According to r²SCAN, near-interface V_O, SiO2 on the polar faces of GaN (5.5 Å into the amorphous SiO2 from interface 2, the N face, (000-1), of GaN against SiO2, total charge 0, reaction: Si-Si + H2 → Si-H + H-Si) (remark: one path at one site in one model; may include a change elsewhere in the stack; not checked against measurements) has an activation barrier in the forward direction of 1.87 eV, a reverse energy barrier of 3.23 eV and an EFS − EIS of -1.35 eV. At the RPBE//rev-vdW-DF2 level, the elementary step SiH4* → SiH3* + H* on the Ru(0001) surface precovered by 3.1 Me-amd nm⁻² (1.59 nm² cell, Me-amd: N,N'-dimethylacetamidinate) (remark: any barrier to entering the layer is left out) shows a transition-state level on the energy profile, with the gas-phase reactant as zero of -0.28 eV. According to r2SCAN+rVV10, aluminum on the zinc site in MgZnSe2 (P-4m2) (ordered phase of the alloy) has a minimum Al–Se interatomic distance in charge state +1 of 2.40 Å and a distance of the Al atom from the lattice site, charge +1 of 0.01 Å. According to HSE06, a defect pair of a lithium interstitial defect and silver on the zinc site in B4 zinc monoxide (ground-state structure at each charge state q) (remark: not checked against measurements) has a ΔEf (q = 0) at a hydrostatic volume change ΔV/V0 = -1.5% of 164 meV, a ΔEf (q = 0) at a hydrostatic volume change ΔV/V0 = +1.5% of -162 meV, a ΔE_form (-2% biaxial strain, (001) plane, q = 0) of 168 meV, a ΔE_form (+2% biaxial strain, (001) plane, q = 0) of -198 meV, a change in defect formation energy at -1% strain under uniaxial stress along [100] for charge state 0, most favorable orientation of 22 meV and a change in defect formation energy at +1% strain under uniaxial stress along [100] for charge state 0, most favorable orientation of -33 meV.